First-principles data

the polar dissociation of an isolated HSO$_{2}$ molecule to S(O)H⁺ and O⁻ by electron impact was studied in ωB97M-V//ωB97X-D3(BJ) (remark: not checked against measurements), where its thermochemical reaction threshold ΔE(0 K) equals 12.24 eV.
Within ωB97M-V//ωB97X-D3(BJ), the gas-phase dissociative ionization e⁻ + FeF2(CO)4 → FeF2(CO)3⁺ + CO + 2 e⁻ (remark: not checked against measurements; a ground state's spin is unsure) is found to have a thermochemical reaction threshold ΔE(0 K) of 8.70 eV.
the gas-phase dissociative electron attachment e⁻ + InMe(iBu) → InMe⁻ + iBu was studied in r2SCAN-D4//ωB97X-D3(BJ) (remark: not checked against measurements), where its thermochemical reaction threshold ΔE(0 K) equals 0.62 eV.
Within CCSD(T)//ωB97X-D3(BJ), the gas-phase EI fragmentation NiO$_{2}$ + e⁻ → [NiO]⁺ + O + 2e⁻ (remark: not checked against measurements; a ground state's spin is unsure) is found to have a thermochemical reaction threshold ΔE(0 K) of 11.85 eV.